First-principles data

HSE gives an O vacancy near the interface of orthorhombic Hf0.5Zr0.5O2(100) on amorphous Al2O3 (5.9 Å into the orthorhombic Hf0.5Zr0.5O2 from interface 1, total charge 0, reaction: among the atoms of the O vacancy + H2, a step that breaks Zr-H and Hf-H and forms Hf-H) (remark: one path at one site in one model; not checked against measurements) an energy change from the isolated neutral site and gaseous H₂ to the final state of -1.10 eV.